Simulation summary

* SnGa (space group P6$_{3}$/mmc): PBE average volume per atom 25.0 A^3/atom